Task: estimate the DFT (PBEsol) result for tetragonal KLaTi2O6 in P4/mmm (remark: without LO-TO splitting).
Answer: highest zone-center phonon frequency 737 cm-1

Q: What does PBE+rVV10L give for Al2PAs in C2 (remark: doubtful: it includes the strain energy of another functional's geometry)?
A: The formation energy is -0.5 eV/atom.